Computed values

We ran r2SCAN+rVV10 on BiBr₆CaIn in P3̄1c, no. 163 and found that its electron occupation of the 6s subshell per bismuth atom is 2.0, its normalized first moment of the occupied Bi 6s projected density of states about the VBM is -10.27 eV, its electron occupation of the 6p subshell per bismuth atom is 2.0, its electron occupation of the 5s subshell per indium atom is 1.9, its normalized first moment of the occupied In 5s projected density of states about the VBM is -2.23 eV and its electron occupation of the 5p subshell per indium atom is 0.8.
When Ti3Cu4Ga2 in C2/m is calculated with r2SCAN, the electron occupation of the 4p subshell per gallium atom is 2.9 and the occupied Ga 4p band centre relative to EF is -3.13 eV.
We ran r2SCAN+rVV10 on BaBiPt in C2/m, no. 12 and found that its electron occupation of the 5p subshell per barium atom is 6.0, its occupied Ba 5p band centre relative to EF is -13.96 eV, its electron occupation of the 5d subshell per platinum atom is 9.2, its occupied Pt 5d band centre relative to EF is -3.04 eV, its electron occupation of the 6s subshell per bismuth atom is 1.8 and its occupied Bi 6s band centre relative to EF is -11.03 eV.
We ran r2SCAN on As₄Ca₃Ni₂Zn₂ in P3̄m1, no. 164 and found that its electron occupation of the 3d subshell per nickel atom is 9.0, its occupied Ni 3d band centre relative to EF is -1.41 eV, its electron occupation of the 3d subshell per zinc atom is 10, its occupied Zn 3d band centre relative to EF is -7.31 eV, its electron occupation of the 4s subshell per arsenic atom is 1.7 and its occupied As 4s band centre relative to EF is -11.10 eV.
We ran r2SCAN on In₃PtSc₈ in P6₃mc, no. 186 and found that its electron occupation of the 5p subshell per indium atom is 2.9 and its occupied In 5p band centre relative to EF is -2.08 eV.
When Ag₃Mg₂Zn₃ in Pmmm, no. 47 is calculated with r2SCAN, the electron occupation of the 4d subshell per silver atom is 9.9, the occupied Ag 4d band centre relative to EF is -5.53 eV, the electron occupation of the 3d subshell per zinc atom is 10 and the occupied Zn 3d band centre relative to EF is -7.78 eV.
When MgZr3PdPt2In2 in Amm2 is calculated with r2SCAN, the electron occupation of the 4d subshell per zirconium atom is 3.0, the occupied Zr 4d band centre relative to EF is -2.37 eV, the electron occupation of the 4d subshell per palladium atom is 9.3, the occupied Pd 4d band centre relative to EF is -3.64 eV, the electron occupation of the 5d subshell per platinum atom is 8.9 and the occupied Pt 5d band centre relative to EF is -3.94 eV.
We ran r2SCAN on CoMn₃Nb₂ in R3̄m, no. 166 and found that its electron occupation of the 4d subshell per niobium atom is 4.4, its occupied Nb 4d band centre relative to EF is -2.16 eV, its electron occupation of the 3d subshell per manganese atom is 5.7, its occupied Mn 3d band centre relative to EF is -2.52 eV, its electron occupation of the 3d subshell per cobalt atom is 7.8 and its occupied Co 3d band centre relative to EF is -2.48 eV.
When AgSeTe in P1, no. 1 is calculated with r2SCAN+rVV10, the electron occupation of the 4d subshell per silver atom is 9.8, the normalized first moment of the occupied Ag 4d projected density of states about the VBM is -3.82 eV, the electron occupation of the 5s subshell per tellurium atom is 1.9, the normalized first moment of the occupied Te 5s projected density of states about the VBM is -11.44 eV, the electron occupation of the 5p subshell per tellurium atom is 3.9 and the normalized first moment of the occupied Te 5p projected density of states about the VBM is -3.30 eV.
We ran r2SCAN on MoW₁₄Zr in Cmmm, no. 65 and found that its electron occupation of the 4d subshell per zirconium atom is 3.3, its occupied Zr 4d band centre relative to EF is -2.51 eV, its electron occupation of the 5d subshell per tungsten atom is 4.9, its occupied W 5d band centre relative to EF is -2.99 eV, its electron occupation of the 4d subshell per molybdenum atom is 5.2 and its occupied Mo 4d band centre relative to EF is -2.83 eV.
We ran r2SCAN on AsAuSb₂ in Cm, no. 8 and found that its electron occupation of the 5d subshell per gold atom is 9.6, its occupied Au 5d band centre relative to EF is -4.91 eV, its electron occupation of the 5s subshell per antimony atom is 1.8, its occupied Sb 5s band centre relative to EF is -9.17 eV, its electron occupation of the 5p subshell per antimony atom is 3.1 and its occupied Sb 5p band centre relative to EF is -3.44 eV.
We ran r2SCAN+rVV10 on Cl₆CsTlZn₂ in C2/c, no. 15 and found that its electron occupation of the 5p subshell per cesium atom is 6.0, its normalized first moment of the occupied Cs 5p projected density of states about the VBM is -6.73 eV, its electron occupation of the 6s subshell per thallium atom is 2.0, its normalized first moment of the occupied Tl 6s projected density of states about the VBM is -2.79 eV, its electron occupation of the 6p subshell per thallium atom is 0.7 and its electron occupation of the 3d subshell per zinc atom is 10.
We ran r2SCAN on La3O3(AsO4) in C2/m and found that its electron occupation of the 5d subshell per lanthanum atom is 1.1, its normalized first moment of the occupied La 5d projected density of states about the VBM is -1.68 eV, its electron occupation of the 4f subshell per lanthanum atom is 0.2, its normalized first moment of the occupied La 4f projected density of states about the VBM is -0.91 eV, its electron occupation of the 4s subshell per arsenic atom is 0.5 and its normalized first moment of the occupied As 4s projected density of states about the VBM is -8.01 eV.
When Cs2AgNbSe4 in Fddd is calculated with r2SCAN+rVV10, the electron occupation of the 5p subshell per cesium atom is 6.0, the normalized first moment of the occupied Cs 5p projected density of states about the VBM is -7.94 eV, the electron occupation of the 4d subshell per silver atom is 9.8, the normalized first moment of the occupied Ag 4d projected density of states about the VBM is -3.56 eV, the electron occupation of the 4d subshell per niobium atom is 4.0 and the electron occupation of the 4p subshell per selenium atom is 4.7.
We ran r2SCAN on Chevrel-phase Mo₆Se₈Tl and found that its electron occupation of the 6s subshell per thallium atom is 1.9, its occupied Tl 6s band centre relative to EF is -4.79 eV, its electron occupation of the 6p subshell per thallium atom is 1.0, its electron occupation of the 4d subshell per molybdenum atom is 5.2, its occupied Mo 4d band centre relative to EF is -2.43 eV and its electron occupation of the 4p subshell per selenium atom is 4.4.
We ran r2SCAN on InSc₃Sn₂ in C2/c, no. 15 and found that its electron occupation of the 5s subshell per tin atom is 1.4, its occupied Sn 5s band centre relative to EF is -7.44 eV, its electron occupation of the 5p subshell per tin atom is 3.0 and its occupied Sn 5p band centre relative to EF is -2.59 eV.
We ran r2SCAN+rVV10 on Fr3P2Cl9 in P-3m1 and found that its electron occupation of the 3p subshell per phosphorus atom is 2.3, its electron occupation of the 3p subshell per chlorine atom is 5.4 and its normalized first moment of the occupied Cl 3p projected density of states about the VBM is -3.02 eV.
We ran r2SCAN on H₂InO₁₄Rb₃Si₅ in Cc, no. 9 and found that its electron occupation of the 1s subshell per hydrogen atom is 0.3, its normalized first moment of the occupied H 1s projected density of states about the VBM is -5.37 eV, its electron occupation of the 3p subshell per silicon atom is 0.9, its normalized first moment of the occupied Si 3p projected density of states about the VBM is -4.55 eV, its electron occupation of the 2p subshell per oxygen atom is 5.2 and its normalized first moment of the occupied O 2p projected density of states about the VBM is -2.53 eV.
We ran r2SCAN on B₂Co₅Zr₃ in P4/mbm, no. 127 and found that its electron occupation of the 4d subshell per zirconium atom is 3.1, its occupied Zr 4d band centre relative to EF is -2.64 eV, its electron occupation of the 3d subshell per cobalt atom is 7.8, its occupied Co 3d band centre relative to EF is -2.27 eV, its electron occupation of the 2p subshell per boron atom is 2.7 and its occupied B 2p band centre relative to EF is -4.11 eV.
We ran r2SCAN on Ag₁₂Ca in I4/mmm, no. 139 and found that its electron occupation of the 4d subshell per silver atom is 9.9 and its occupied Ag 4d band centre relative to EF is -4.78 eV.
We ran r2SCAN on ordered Hf₀.₈Zr₀.₂Rh in P4/mmm, no. 123 and found that its electron occupation of the 5d subshell per hafnium atom is 2.8, its occupied Hf 5d band centre relative to EF is -3.38 eV, its electron occupation of the 4d subshell per zirconium atom is 2.9, its occupied Zr 4d band centre relative to EF is -2.44 eV, its electron occupation of the 4d subshell per rhodium atom is 8.3 and its occupied Rh 4d band centre relative to EF is -3.38 eV.
We ran r2SCAN+U on Na3Np4O12 in R-3 and found that its electron occupation of the 6d subshell per neptunium atom is 1.6, its normalized first moment of the occupied Np 6d projected density of states about the VBM is -3.83 eV, its electron occupation of the 5f subshell per neptunium atom is 3.6, its normalized first moment of the occupied Np 5f projected density of states about the VBM is -1.65 eV, its electron occupation of the 2p subshell per oxygen atom is 4.6 and its normalized first moment of the occupied O 2p projected density of states about the VBM is -2.86 eV.
We ran r2SCAN on CaGeRh₃Si in P6̄m2, no. 187 and found that its electron occupation of the 4d subshell per rhodium atom is 8.5, its occupied Rh 4d band centre relative to EF is -2.70 eV, its electron occupation of the 4s subshell per germanium atom is 1.4, its occupied Ge 4s band centre relative to EF is -9.53 eV, its electron occupation of the 4p subshell per germanium atom is 2.8 and its occupied Ge 4p band centre relative to EF is -3.98 eV.
We ran r2SCAN+U+rVV10 on K3Cu2Br2Cl5 in I4/mmm and found that its electron occupation of the 3p subshell per potassium atom is 6.0, its occupied K 3p band centre relative to EF is -12.29 eV, its electron occupation of the 3d subshell per copper atom is 9.5, its occupied Cu 3d band centre relative to EF is -3.40 eV, its electron occupation of the 4p subshell per bromine atom is 5.6 and its occupied Br 4p band centre relative to EF is -1.71 eV.